{"compound": "Ti2Ir3Sn2 intermetallic", "space_group": "R3m, rhombohedral", "system": "(11-20) surface, 8.8 Å thick", "method": "HSE06", "DOS within ~0.2 eV of EF [states/eV per atom]": 0.232}